Relaxed structures from a DFT study of interstitial O near the interface of Al2SiO5 on GaN(0001)

They can include metastable forms and reference structures, such as a clean host or a free molecule. Learned potentials proposed many of the starting structures, and made any amorphous part.

A periodic cell (Al30Ga75H4N75O77Si15, charge +2), relaxed in HSE06:
276
Lattice="11.4785 0 0 -0.4415 11.47 0 0.5053 -0.5656 23.5528" pbc="T T T"
N 3.574 0.9 0.031
N 0.971 10.127 0.04
N 0.448 1.679 0.052
N 2.689 3.936 0.052
N 8.067 5.552 0.083
N 1.612 7.097 0.073
N 10.267 7.854 0.057
N 7.199 8.623 0.056
N 9.362 10.877 0.08
Ga 8.437 0.728 0.516
Ga 5.362 1.5 0.515
Ga 7.542 3.732 0.548
Ga 10.644 3.004 0.624
Ga 4.496 4.505 0.588
Ga 9.86 6.018 0.623
Ga 6.726 6.827 0.625
Ga 5.839 9.885 0.56
Ga 2.79 10.548 0.613
Ga 2.236 2.153 0.685
Ga 1.38 5.078 0.732
Ga 3.931 7.604 0.696
Ga 8.895 9.096 0.725
Ga -0.359 11.407 0.718
Ga 0.396 8.499 0.861
N 8.455 0.691 2.484
N 5.377 1.45 2.483
N 7.579 3.744 2.508
N 4.49 4.503 2.547
N 5.816 9.888 2.521
N 2.277 2.199 2.603
N 10.672 2.997 2.566
N 1.413 5.288 2.61
N 9.813 6.051 2.571
N 6.7 6.814 2.574
N 3.61 7.568 2.569
N 8.925 9.104 2.636
N 2.733 10.618 2.562
N -0.361 11.388 2.63
N 0.516 8.366 2.713
Ga 6.7 0.195 3.181
Ga 3.63 0.933 3.208
Ga 0.508 1.716 3.25
Ga 8.892 2.473 3.175
Ga 5.821 3.228 3.171
Ga 2.752 3.983 3.233
Ga 11.104 4.768 3.244
Ga 8.028 5.524 3.187
Ga 4.952 6.263 3.218
Ga 7.13 8.603 3.213
Ga 4.065 9.379 3.225
Ga 9.334 10.903 3.237
Ga 1.856 7.067 3.264
Ga 10.216 7.818 3.296
Ga 0.987 10.162 3.304
N 6.709 0.183 5.129
N 8.915 2.469 5.12
N 5.823 3.236 5.117
N 8.036 5.529 5.132
N 4.937 6.292 5.145
N 3.621 0.934 5.153
N 0.526 1.703 5.184
N 2.736 3.991 5.164
N 11.131 4.765 5.166
N 1.861 7.066 5.184
N 10.245 7.831 5.212
N 7.142 8.599 5.153
N 4.059 9.357 5.157
N 0.98 10.139 5.22
N 9.355 10.893 5.17
Ga 11.556 -0.075 5.849
Ga 8.473 0.696 5.795
Ga 5.385 1.459 5.781
Ga 2.298 2.207 5.82
Ga 10.675 2.978 5.795
Ga 7.589 3.739 5.767
Ga 4.505 4.507 5.79
Ga 1.421 5.273 5.808
Ga 9.8 6.036 5.799
Ga 6.705 6.806 5.779
Ga 3.634 7.573 5.816
Ga 0.543 8.35 5.843
Ga 8.905 9.11 5.815
Ga 5.822 9.872 5.806
Ga 2.75 10.631 5.849
N 8.492 0.69 7.735
N 5.381 1.464 7.716
N 10.692 2.977 7.731
N 7.599 3.735 7.708
N 4.5 4.512 7.726
N 1.429 5.277 7.739
N 9.823 6.038 7.724
N 6.702 6.8 7.715
N 3.641 7.57 7.746
N 5.818 9.868 7.747
N 11.56 -0.09 7.797
N 2.3 2.204 7.773
N 0.564 8.361 7.781
N 8.922 9.097 7.753
N 2.749 10.62 7.794
Ga 6.713 0.197 8.341
Ga 8.044 5.532 8.311
Ga 3.642 0.931 8.408
Ga 0.52 1.701 8.396
Ga 8.931 2.476 8.371
Ga 5.824 3.248 8.357
Ga 2.746 4.005 8.387
Ga 11.145 4.758 8.356
Ga 4.942 6.285 8.398
Ga 1.884 7.06 8.39
Ga 10.269 7.825 8.364
Ga 7.149 8.581 8.369
Ga 4.064 9.332 8.446
Ga 9.343 10.87 8.425
Ga 0.988 10.144 8.472
N 8.072 5.545 10.227
N 6.717 0.221 10.257
N 8.951 2.489 10.323
N 5.823 3.265 10.295
N 2.737 4.004 10.345
N 11.162 4.749 10.295
N 4.941 6.262 10.344
N 1.897 7.053 10.313
N 10.313 7.809 10.293
N 7.143 8.565 10.302
N 3.651 0.927 10.363
N 0.51 1.694 10.351
N 4.064 9.302 10.401
N 9.314 10.852 10.393
N 0.986 10.177 10.472
Ga 9.83 6.037 10.841
Ga 8.447 0.709 10.941
Ga 5.42 1.466 10.921
Ga 2.296 2.204 10.874
Ga 7.603 3.793 10.85
Ga 1.424 5.298 10.933
Ga 6.72 6.774 10.884
Ga 0.587 8.328 10.929
Ga 5.848 9.883 10.895
Ga 11.492 -0.066 11.026
Ga 10.702 3.002 10.969
Ga 4.503 4.508 11.005
Ga 8.915 9.012 10.993
Ga 3.637 7.512 11.105
Ga 2.814 10.615 11.11
H 9.046 8.627 12.471
O 6.023 10.342 12.603
O 2.277 2.051 12.738
O 7.595 3.82 12.698
O 9.786 5.654 12.677
O 6.84 6.389 12.664
O 1.016 8.241 12.726
O 8.379 1.067 12.804
O 5.502 1.807 12.782
O 1.153 5.468 12.82
O 11.115 0.358 12.873
O 11.127 3.145 12.868
O 4.182 4.153 12.86
O 3.577 7.035 12.879
O 3.294 10.661 12.888
Al 7.16 2.246 13.398
Al 0.639 1.759 13.491
Al 3.914 2.244 13.538
Al 11.128 4.822 13.466
Al 8.197 5.428 13.492
Al 2.151 6.623 13.748
Al 9.541 0.164 13.839
O 8.189 10.067 13.976
Si 6.505 10.064 14.072
Si 0.615 8.841 14.167
Al 6.37 7.055 14.259
Si 4.305 4.77 14.383
Si 2.897 10.88 14.412
O 10.555 8.855 14.473
O 1.402 10.205 14.498
O 8.144 7.042 14.577
O 5.962 8.655 14.609
O 3.542 0.992 14.761
O 5.53 5.649 14.825
Al 8.886 8.615 14.812
O 8.745 4.527 14.901
O 2.885 5.355 15.015
O 1.222 7.539 15.031
O 0.844 1.668 15.142
O 7.253 2.371 15.071
O 4.24 3.246 15.051
O 6.58 -0.304 15.158
O 11.177 5.282 15.228
O 9.751 0.72 15.422
O 3.624 10.332 15.828
Si 9.759 4.833 16.041
Al 0.11 6.792 16.342
O 8.646 9.167 16.404
Al 3.93 2.197 16.503
Si 6.824 2.416 16.558
Al 5.269 10.998 16.628
Al 1.199 1.141 16.688
O 5.506 1.432 16.816
Al 2.535 4.722 16.763
O 9.741 6.214 16.947
Al 9.506 1.081 17.017
O 1.453 3.348 17.047
O 10.013 3.547 16.994
O 0.831 10.81 16.951
O 6.59 3.845 17.206
O 1.52 6.112 17.229
O 2.856 1.077 17.337
O 11.296 8.232 17.289
Al 2.717 10.731 17.369
O 4.066 6.848 17.537
O 7.888 1.608 17.562
O 3.915 3.799 17.552
O 6.79 6.831 17.776
Si 8.176 9.621 17.817
O 6.574 10.063 17.753
O 11.205 1.406 17.946
Al 11.472 3.255 17.896
Si 0.476 9.522 17.892
Al 2.496 7.366 18.06
O 2.102 9.111 18.053
O 9.405 -0.37 18.215
Al 8.494 6.766 18.229
O 4.28 10.797 18.192
Al 5.447 4.049 18.493
Si 5.372 6.962 18.491
O 8.531 8.444 18.858
Al 5.487 10.09 19.225
O 11.309 10.174 19.196
Al 10.767 0.086 19.27
O 8.82 5.371 19.312
Al 7.479 1.73 19.373
O 11.263 4.073 19.424
O 5.058 8.321 19.395
O 5.32 5.573 19.463
O 9.067 2.589 19.592
O 6.128 2.814 19.611
O 2.086 6.912 19.659
Si 9.643 4.129 19.8
O 7.09 0.049 19.916
O 10.654 0.877 20.902
Si 2.578 6.261 20.956
O 5.31 10.085 21.118
O 2.318 4.699 21.164
O 1.754 -0.383 21.339
O 1.365 2.565 21.31
O 11.617 6.009 21.328
O 9.338 7.329 21.348
O 2.885 8.958 21.315
O 7.554 1.867 21.366
O 4.559 2.584 21.411
O 9.977 3.835 21.422
Al 0.366 4.222 21.433
Al 5.707 5.847 21.429
O 4.066 6.624 21.426
O 6.347 7.478 21.376
Al 4.625 8.438 21.427
O 0.176 8.671 21.427
O 7.997 9.888 21.365
Al 9.356 2.116 21.521
Si 6.181 2.899 21.495
O 6.681 4.432 21.475
Si 6.725 10.856 21.484
Al 7.897 8.176 21.71
Al 0.801 0.974 21.751
Al 3 3.175 21.76
Si 10.84 7.331 21.834
Si 1.492 9.559 21.8
O 1.903 6.912 22.456
H 4.035 0.333 22.565
H 8.559 4.99 22.618
H 9.867 10.238 22.616
N 7.154 -0.332 23.276
N 9.429 1.927 23.422
N 6.28 2.693 23.416
N 11.691 4.212 23.464
N 5.48 5.698 23.502
N 4.596 8.727 23.466

A periodic cell (Al30Ga75H4N75O77Si15, charge +2, net moment 2 μB), relaxed in HSE06:
276
Lattice="11.4785 0 0 -0.4415 11.47 0 0.5053 -0.5656 23.5528" pbc="T T T"
N 3.575 0.908 0.025
N 0.444 1.692 0.044
N 10.264 7.838 0.042
N 7.194 8.618 0.046
N 0.978 10.156 0.03
N 2.675 3.95 0.06
N 8.061 5.551 0.083
N 9.363 10.873 0.074
N 1.927 6.982 0.161
Ga 8.431 0.725 0.511
Ga 5.364 1.505 0.511
Ga 7.534 3.732 0.547
Ga 10.622 3.002 0.62
Ga 4.488 4.517 0.591
Ga 9.854 6.003 0.626
Ga 6.713 6.823 0.618
Ga 5.838 9.885 0.556
Ga 2.807 10.553 0.61
Ga 2.237 2.154 0.68
Ga 3.912 7.615 0.706
Ga 8.878 9.092 0.714
Ga -0.368 11.434 0.712
Ga 1.322 5.015 0.784
Ga 0.307 8.593 0.831
N 8.461 0.685 2.481
N 5.382 1.448 2.481
N 7.581 3.739 2.508
N 5.829 9.886 2.52
N 2.281 2.192 2.6
N 10.672 2.987 2.567
N 4.491 4.503 2.551
N 1.409 5.267 2.644
N 9.817 6.039 2.572
N 6.708 6.81 2.571
N 3.636 7.57 2.593
N 8.938 9.096 2.625
N 2.746 10.614 2.559
N -0.354 11.38 2.623
N 0.536 8.348 2.655
Ga 6.705 0.191 3.179
Ga 3.637 0.929 3.207
Ga 0.511 1.711 3.25
Ga 8.893 2.466 3.176
Ga 5.823 3.227 3.17
Ga 2.762 3.972 3.245
Ga 8.028 5.519 3.187
Ga 4.961 6.265 3.225
Ga 1.881 7.056 3.249
Ga 7.138 8.597 3.209
Ga 4.081 9.372 3.23
Ga 9.338 10.897 3.232
Ga 11.097 4.755 3.262
Ga 10.223 7.802 3.284
Ga 1.004 10.158 3.29
N 6.714 0.18 5.128
N 8.918 2.463 5.12
N 5.827 3.231 5.117
N 8.041 5.525 5.133
N 3.624 0.93 5.152
N 0.53 1.697 5.183
N 2.742 3.984 5.172
N 11.131 4.756 5.178
N 4.945 6.286 5.152
N 1.865 7.063 5.173
N 10.257 7.826 5.197
N 7.15 8.595 5.151
N 4.067 9.356 5.162
N 0.986 10.128 5.205
N 9.361 10.888 5.165
Ga 11.562 -0.084 5.843
Ga 8.477 0.69 5.794
Ga 5.389 1.455 5.78
Ga 2.303 2.201 5.823
Ga 10.677 2.969 5.799
Ga 7.593 3.735 5.767
Ga 4.512 4.503 5.795
Ga 1.426 5.269 5.806
Ga 9.803 6.032 5.799
Ga 6.711 6.802 5.782
Ga 3.64 7.569 5.813
Ga 0.551 8.342 5.841
Ga 8.913 9.104 5.81
Ga 5.83 9.868 5.806
Ga 2.756 10.626 5.846
N 8.496 0.685 7.734
N 5.384 1.46 7.716
N 10.695 2.971 7.734
N 7.602 3.731 7.709
N 4.504 4.508 7.729
N 1.433 5.275 7.738
N 9.827 6.036 7.723
N 6.706 6.797 7.717
N 3.643 7.566 7.744
N 8.927 9.092 7.748
N 5.824 9.864 7.747
N 11.565 -0.096 7.792
N 2.303 2.2 7.774
N 0.568 8.357 7.777
N 2.751 10.616 7.791
Ga 6.717 0.194 8.341
Ga 8.048 5.529 8.312
Ga 3.646 0.926 8.408
Ga 0.523 1.695 8.396
Ga 8.934 2.471 8.372
Ga 5.828 3.244 8.359
Ga 2.749 4.001 8.387
Ga 11.148 4.754 8.355
Ga 4.946 6.282 8.398
Ga 1.888 7.057 8.39
Ga 10.274 7.823 8.364
Ga 7.154 8.578 8.369
Ga 4.068 9.328 8.444
Ga 9.348 10.866 8.423
Ga 0.991 10.139 8.472
N 8.074 5.542 10.228
N 6.719 0.218 10.256
N 8.953 2.486 10.323
N 5.825 3.262 10.296
N 2.739 4.002 10.345
N 11.164 4.747 10.293
N 4.943 6.26 10.344
N 1.898 7.051 10.313
N 10.316 7.807 10.293
N 7.147 8.563 10.301
N 3.654 0.923 10.363
N 0.512 1.69 10.351
N 4.067 9.3 10.399
N 9.316 10.85 10.391
N 0.988 10.174 10.471
Ga 9.833 6.034 10.841
Ga 8.449 0.707 10.942
Ga 5.421 1.463 10.922
Ga 2.298 2.201 10.873
Ga 7.605 3.79 10.851
Ga 1.426 5.295 10.934
Ga 6.722 6.771 10.883
Ga 0.589 8.326 10.931
Ga 5.851 9.88 10.893
Ga 11.494 -0.069 11.027
Ga 10.704 2.999 10.967
Ga 4.505 4.505 11.006
Ga 8.918 9.011 10.993
Ga 3.639 7.509 11.105
Ga 2.817 10.612 11.11
H 9.05 8.629 12.472
O 6.021 10.339 12.601
O 2.276 2.051 12.736
O 7.595 3.818 12.697
O 9.786 5.654 12.676
O 6.838 6.388 12.664
O 1.016 8.239 12.728
O 8.378 1.066 12.804
O 5.501 1.807 12.783
O 1.153 5.467 12.821
O 11.114 0.357 12.873
O 11.127 3.145 12.866
O 4.18 4.153 12.861
O 3.575 7.034 12.879
O 3.292 10.654 12.889
Al 7.159 2.245 13.399
Al 0.638 1.759 13.489
Al 3.912 2.245 13.539
Al 11.127 4.821 13.466
Al 8.196 5.428 13.49
Al 2.148 6.625 13.748
Al 9.54 0.163 13.841
O 8.186 10.068 13.976
Si 6.502 10.064 14.071
Si 0.612 8.841 14.169
Al 6.368 7.055 14.258
Si 4.301 4.772 14.385
Si 2.894 10.879 14.412
O 10.552 8.858 14.471
O 1.399 10.205 14.499
O 8.143 7.043 14.575
O 5.961 8.655 14.609
O 3.537 0.991 14.758
O 5.527 5.65 14.826
Al 8.883 8.616 14.811
O 8.743 4.528 14.899
O 2.883 5.36 15.017
O 1.218 7.538 15.033
O 0.839 1.672 15.141
O 7.25 2.374 15.072
O 4.234 3.247 15.052
O 6.574 -0.301 15.154
O 11.174 5.283 15.229
O 9.746 0.722 15.422
O 3.621 10.334 15.829
Si 9.755 4.833 16.04
Al 0.106 6.792 16.345
O 8.643 9.165 16.404
Al 3.924 2.205 16.508
Si 6.819 2.42 16.559
Al 5.265 11.004 16.626
Al 1.193 1.144 16.686
O 5.5 1.437 16.813
Al 2.533 4.731 16.768
O 9.736 6.214 16.946
Al 9.501 1.09 17.016
O 1.451 3.355 17.045
O 10.009 3.543 16.988
O 0.822 10.815 16.954
O 6.586 3.85 17.207
O 1.512 6.115 17.24
O 2.85 1.081 17.335
O 11.291 8.235 17.288
Al 2.713 10.736 17.368
O 4.048 6.841 17.549
O 7.882 1.612 17.563
O 3.912 3.803 17.554
O 6.571 10.074 17.749
O 6.778 6.832 17.766
Si 8.171 9.626 17.814
O 11.203 1.409 17.945
Al 11.469 3.258 17.891
Si 0.469 9.525 17.892
Al 2.482 7.373 18.073
O 2.097 9.119 18.051
O 9.403 -0.367 18.211
Al 8.483 6.768 18.223
O 4.277 10.805 18.192
Al 5.443 4.057 18.494
Si 5.364 6.966 18.49
O 8.518 8.446 18.856
Al 5.485 10.095 19.222
O 11.299 10.169 19.2
Al 10.763 0.089 19.267
O 8.811 5.374 19.306
Al 7.472 1.739 19.376
O 11.254 4.074 19.416
O 5.056 8.329 19.383
O 5.318 5.579 19.463
O 9.06 2.595 19.59
O 6.116 2.819 19.612
O 2.041 6.961 19.677
Si 9.639 4.136 19.795
O 7.097 0.056 19.919
O 10.648 0.888 20.897
Si 2.511 6.308 20.983
O 5.312 10.09 21.112
O 2.303 4.734 21.181
O 1.732 -0.368 21.324
O 1.363 2.585 21.306
O 11.634 6.01 21.303
O 9.34 7.34 21.336
O 2.892 8.992 21.309
O 7.544 1.886 21.365
O 4.546 2.612 21.415
O 9.969 3.843 21.418
Al 0.357 4.235 21.438
Al 5.673 5.857 21.424
O 4.03 6.647 21.402
O 6.332 7.481 21.372
Al 4.616 8.448 21.428
O 0.216 8.64 21.445
O 7.997 9.885 21.364
Al 9.345 2.126 21.517
Si 6.171 2.915 21.494
O 6.664 4.449 21.476
Si 6.726 10.854 21.481
Al 0.794 0.996 21.742
Al 7.889 8.17 21.698
Al 2.989 3.208 21.764
Si 10.844 7.311 21.811
Si 1.502 9.581 21.784
H 4.038 0.339 22.559
H 8.555 4.987 22.617
O 1.981 6.868 22.646
H 9.863 10.239 22.61
N 7.155 -0.328 23.272
N 9.416 1.921 23.418
N 6.27 2.701 23.417
N 11.669 4.193 23.471
N 5.469 5.708 23.499
N 4.607 8.74 23.468

A periodic cell (Al30Ga75H4N75O76Si15), relaxed in r2SCAN:
275
Lattice="11.4785 0 0 -0.4415 11.47 0 0.5053 -0.5656 23.5528" pbc="T T T"
N 11.169 4.753 0.004
N 8.042 5.577 0.014
N 7.213 8.662 0.032
N 3.568 0.91 0.09
N 0.469 1.684 0.055
N 2.69 3.97 0.061
N 10.247 7.868 0.095
N 0.976 10.153 0.056
N 9.368 10.9 0.083
Ga 7.573 3.737 0.446
Ga 8.423 0.73 0.51
Ga 5.375 1.442 0.5
Ga 3.621 7.546 0.55
Ga 4.472 4.548 0.557
Ga 1.412 5.3 0.642
Ga 9.858 6.024 0.628
Ga 6.699 6.894 0.607
Ga 5.828 9.882 0.569
Ga 2.791 10.558 0.629
Ga 2.24 2.209 0.689
Ga 10.678 3.011 0.655
Ga 0.554 8.354 0.682
Ga 8.906 9.119 0.727
Ga -0.347 11.405 0.719
N 7.564 3.749 2.436
N 8.456 0.7 2.497
N 5.384 1.467 2.477
N 4.506 4.502 2.521
N 3.606 7.557 2.539
N 2.276 2.206 2.623
N 10.672 2.987 2.601
N 1.419 5.299 2.592
N 9.804 6.046 2.578
N 6.713 6.826 2.566
N 0.543 8.343 2.612
N 8.927 9.117 2.648
N 5.826 9.889 2.55
N 2.74 10.621 2.589
N -0.36 11.393 2.642
Ga 6.7 0.196 3.178
Ga 3.627 0.937 3.203
Ga 8.885 2.482 3.158
Ga 5.823 3.238 3.158
Ga 2.742 4.002 3.2
Ga 11.129 4.773 3.218
Ga 8.021 5.528 3.164
Ga 4.942 6.293 3.169
Ga 1.869 7.067 3.241
Ga 10.25 7.829 3.24
Ga 7.138 8.609 3.214
Ga 4.067 9.343 3.192
Ga 9.336 10.915 3.236
Ga 0.514 1.712 3.261
Ga 0.983 10.128 3.256
N 6.702 0.192 5.143
N 8.901 2.478 5.124
N 5.821 3.239 5.119
N 8.028 5.524 5.128
N 4.934 6.29 5.13
N 3.618 0.941 5.167
N 0.524 1.706 5.209
N 2.736 3.996 5.159
N 11.13 4.766 5.165
N 1.856 7.067 5.187
N 10.25 7.836 5.187
N 7.14 8.599 5.167
N 4.056 9.352 5.159
N 0.971 10.131 5.203
N 9.348 10.904 5.183
Ga 11.556 -0.079 5.844
Ga 8.464 0.703 5.802
Ga 5.378 1.464 5.792
Ga 2.298 2.219 5.826
Ga 10.666 2.984 5.793
Ga 7.58 3.743 5.778
Ga 4.498 4.514 5.786
Ga 1.42 5.274 5.801
Ga 9.798 6.04 5.777
Ga 6.695 6.803 5.77
Ga 3.63 7.568 5.807
Ga 0.543 8.346 5.833
Ga 8.908 9.111 5.801
Ga 5.814 9.874 5.8
Ga 2.743 10.627 5.829
N 5.369 1.469 7.744
N 10.674 2.978 7.748
N 7.581 3.735 7.734
N 4.486 4.511 7.743
N 1.422 5.272 7.749
N 9.811 6.039 7.722
N 6.689 6.799 7.722
N 11.549 -0.088 7.809
N 8.476 0.697 7.757
N 2.291 2.213 7.801
N 3.63 7.56 7.755
N 0.558 8.359 7.786
N 8.912 9.106 7.753
N 5.812 9.875 7.757
N 2.737 10.623 7.797
Ga 8.032 5.535 8.32
Ga 6.7 0.201 8.37
Ga 3.628 0.93 8.429
Ga 0.507 1.704 8.412
Ga 8.917 2.478 8.398
Ga 5.805 3.251 8.391
Ga 2.734 4.013 8.426
Ga 11.138 4.761 8.364
Ga 4.933 6.28 8.416
Ga 1.872 7.05 8.404
Ga 10.256 7.833 8.352
Ga 7.141 8.582 8.369
Ga 4.056 9.327 8.433
Ga 9.33 10.877 8.439
Ga 0.975 10.144 8.473
N 8.052 5.546 10.248
N 6.693 0.225 10.303
N 5.794 3.267 10.347
N 11.151 4.754 10.311
N 1.872 7.038 10.339
N 10.287 7.828 10.281
N 7.133 8.566 10.308
N 3.629 0.922 10.404
N 0.489 1.699 10.379
N 8.927 2.492 10.367
N 2.718 4.016 10.408
N 4.928 6.254 10.377
N 4.056 9.291 10.387
N 9.291 10.868 10.422
N 0.965 10.178 10.485
Ga 9.822 6.055 10.827
Ga 2.273 2.207 10.916
Ga 7.579 3.797 10.887
Ga 6.704 6.782 10.91
Ga 0.559 8.326 10.926
Ga 5.83 9.874 10.914
Ga 8.421 0.716 11.003
Ga 5.393 1.468 10.982
Ga 10.684 3.015 11.003
Ga 1.387 5.298 11.031
Ga 8.898 9.022 11.012
Ga 11.473 -0.06 11.061
Ga 4.479 4.511 11.086
Ga 3.616 7.513 11.113
Ga 2.8 10.589 11.11
H 9.042 8.683 12.494
O 6.06 10.27 12.633
O 7.558 3.839 12.747
O 9.791 5.753 12.657
O 6.839 6.42 12.704
O 0.944 8.196 12.72
O 2.229 2.089 12.781
O 11.082 0.367 12.925
O 8.334 1.074 12.894
O 5.468 1.813 12.855
O 11.084 3.159 12.9
O 1.099 5.431 12.95
O 3.564 7.011 12.881
O 3.329 10.435 12.865
O 4.16 4.133 12.985
Al 0.602 1.789 13.535
Al 7.116 2.268 13.49
Al 8.225 5.445 13.484
Al 3.863 2.239 13.645
Al 10.985 4.819 13.601
Al 2.188 6.569 13.811
Al 9.513 0.151 13.909
Si 6.488 10.045 14.131
O 8.177 10.044 14.069
Si 0.586 8.823 14.151
Al 6.374 7.017 14.332
O 1.316 10.241 14.391
Si 2.876 10.789 14.354
Si 4.307 4.725 14.521
O 10.542 8.778 14.526
O 3.47 0.879 14.66
O 9.158 4.428 14.657
O 8.152 6.972 14.656
O 5.979 8.626 14.698
O 5.601 5.557 14.898
Al 8.878 8.577 14.923
O 1.317 7.594 15.054
O 6.492 -0.278 15.16
O 0.778 1.742 15.215
O 7.131 2.53 15.172
O 4.112 3.223 15.229
O 2.984 5.48 15.17
O 11.259 5.339 15.427
O 9.745 0.694 15.499
O 3.544 10.221 15.791
Si 9.795 4.738 16.084
Al 0.371 6.776 16.367
O 8.695 9.214 16.485
Al 1.03 0.77 16.561
Si 6.687 2.4 16.672
Al 5.185 11.004 16.654
Al 3.639 2.339 16.832
O 10.121 3.3 16.836
O 0.712 10.513 16.838
O 5.329 1.469 16.899
Al 9.513 1.329 17.033
O 9.374 5.935 17.031
O 1.807 3.48 17.068
Al 2.844 4.988 17.082
O 2.662 0.911 17.286
O 11.149 8.029 17.332
Al 2.631 10.571 17.336
O 6.633 3.789 17.467
O 1.562 6.165 17.478
O 7.813 1.57 17.58
Al 11.707 3.203 17.735
O 6.679 6.784 17.686
O 6.497 10.024 17.718
O 3.931 6.5 17.807
O 11.293 1.332 17.904
O 4.038 3.785 17.926
Si 0.362 9.324 17.912
Si 8.111 9.642 17.876
O 2.007 8.99 18.116
O 4.164 10.714 18.16
O 9.322 -0.33 18.324
Al 8.349 6.659 18.3
Al 2.479 7.32 18.521
Si 5.362 6.901 18.564
Al 5.573 4.041 18.796
O 8.378 8.38 18.875
O 11.221 4.121 19.129
Al 5.386 10.06 19.239
O 11.218 10.052 19.172
Al 10.772 0.033 19.276
O 4.924 8.29 19.29
Al 7.57 1.581 19.466
O 8.719 5.306 19.479
O 9.072 2.566 19.58
O 5.56 5.617 19.626
O 6.789 0.041 19.747
Si 9.713 4.092 19.742
O 6.313 2.818 20.024
O 1.957 7.029 20.089
O 10.797 0.864 20.864
O 5.42 10.036 21.146
O 1.73 -0.371 21.274
O 7.989 1.136 21.299
O 1.393 2.63 21.312
O 10.133 3.756 21.343
O 2.232 4.778 21.323
O 9.338 7.362 21.338
O 8.024 9.925 21.268
Si 7.264 -0.461 21.407
O 4.207 1.875 21.373
O 6.307 7.443 21.392
O 2.929 9.122 21.365
Al 9.523 1.989 21.508
Si 5.566 2.732 21.538
O 4.816 4.186 21.471
Al 5.423 5.893 21.536
O 0.21 6.043 21.512
Si 2.309 6.4 21.526
O 3.932 6.791 21.509
O 0.216 8.665 21.494
Al 0.438 4.241 21.633
Al 4.593 8.519 21.596
Al 0.904 1.027 21.743
Al 3.077 3.27 21.725
Al 7.86 8.216 21.66
Si 1.508 9.617 21.829
Si 10.822 7.355 21.889
H 4.016 0.387 22.62
H 8.632 5.098 22.553
H 9.869 10.259 22.616
N 6.262 2.661 23.193
N 7.168 -0.366 23.319
N 9.467 1.935 23.426
N 2.279 6.537 23.405
N 5.509 5.728 23.513
N 4.602 8.744 23.541
